CCSD(T)//ωB97X-D3(BJ) gives the gas-phase dissociative ionization e⁻ + GeH2Me2 → GeH2Me⁺ + CH3 + 2 e⁻ (remark: not checked against measurements) a thermochemical reaction threshold ΔE(0 K) of 10.70 eV.
B2GP-PLYP-D3(BJ)//ωB97X-D3(BJ) predicts that the gas-phase dissociative electron attachment e⁻ + SnCl2(NCMe) → SnCl2⁻ + MeCN (NCMe: acetonitrile) (remark: not checked against measurements) has a thermochemical reaction threshold ΔE(0 K) of -0.94 eV.
r2SCAN-D4//ωB97X-D3(BJ) predicts that dissociative electron capture by gaseous NiPr to form the CH3CHN⁻ anion and neutral CH3 (parent molecule: isopropylnitrene) (remark: not checked against measurements) has a thermochemical reaction threshold ΔE(0 K) of 0.23 eV.
r2SCAN-D4//ωB97X-D3(BJ) predicts that the gas-phase dissociative electron attachment e⁻ + GaMe(iBu) → Ga(iBu) + CH3⁻ (remark: not checked against measurements) has a thermochemical reaction threshold ΔE(0 K) of 1.64 eV.
PBE0-D3(BJ)//ωB97X-D3(BJ) predicts that the gas-phase dissociative ionization e⁻ + AuMe3(PMe3) → AuMe3 + PMe3⁺ + 2 e⁻ (remark: not checked against measurements) has a thermochemical reaction threshold ΔE(0 K) of 9.48 eV.
ωB97M-V//ωB97X-D3(BJ) gives the gas-phase dissociative electron attachment e⁻ + HfCp2H2 → HfCpH2⁻ + Cp (remark: not checked against measurements; a ground state's spin is unsure) a thermochemical reaction threshold ΔE(0 K) of 4.54 eV.
B2GP-PLYP-D3(BJ)//ωB97X-D3(BJ) gives the gas-phase dissociative ionization e⁻ + V(O)Me3 → VMe3⁺ (rearranged) + O + 2 e⁻ (remark: not checked against measurements) a thermochemical reaction threshold ΔE(0 K) of 13.82 eV.
CCSD(T)//ωB97X-D3(BJ) predicts that the gas-phase DEA reaction AsH2(NCO) + e⁻ → AsH(NCO)⁻ + H (remark: not checked against measurements) has a thermochemical reaction threshold ΔE(0 K) of 1.23 eV.
PBE0-D3(BJ)//ωB97X-D3(BJ) gives the gas-phase ion-pair formation e⁻ + InMe2(SiH3) → InMe2⁺ + SiH3⁻ + e⁻ (remark: not checked against measurements) a thermochemical reaction threshold ΔE(0 K) of 7.09 eV.
r2SCAN-D4//ωB97X-D3(BJ) gives the dissociative (e,2e) reaction of gas-phase FeH2(CO)4 leading to neutral FeH(CO)4 and the H⁺ ion (remark: not checked against measurements) a thermochemical reaction threshold ΔE(0 K) of 16.37 eV.
r2SCAN-D4//ωB97X-D3(BJ) predicts that the gas-phase dissociative electron attachment e⁻ + HfCl4(CO) → HfCl4⁻ + CO (remark: not checked against measurements) has a thermochemical reaction threshold ΔE(0 K) of -0.84 eV.
B2GP-PLYP-D3(BJ)//ωB97X-D3(BJ) gives the gas-phase dissociative ionization e⁻ + SiF2ClI → SiF2Cl + I⁺ + 2 e⁻ (remark: not checked against measurements) a thermochemical reaction threshold ΔE(0 K) of 13.53 eV.
B2GP-PLYP-D3(BJ)//ωB97X-D3(BJ) gives the gas-phase dissociative ionization e⁻ + MoCl4(PMe3)2 → MoCl4(PMe3)⁺ + PMe3 + 2 e⁻ (remark: not checked against measurements) a thermochemical reaction threshold ΔE(0 K) of 9.29 eV.
r2SCAN-D4//ωB97X-D3(BJ) gives the gas-phase DEA reaction WClBr4 + e⁻ → WBr4⁻ + Cl (remark: not checked against measurements) a thermochemical reaction threshold ΔE(0 K) of 0.72 eV.
B2GP-PLYP-D3(BJ)//ωB97X-D3(BJ) predicts that the gas-phase dissociative ionization e⁻ + AlF(NH2)2 → AlF(NH2) + NH2⁺ + 2 e⁻ (remark: not checked against measurements) has a thermochemical reaction threshold ΔE(0 K) of 15.64 eV.
r2SCAN-D4//ωB97X-D3(BJ) predicts that the gas-phase dissociative electron attachment e⁻ + Ir(allyl)(CO)3 → Ir(allyl)(CO)2⁻ + CO (remark: not checked against measurements) has a thermochemical reaction threshold ΔE(0 K) of 0.23 eV.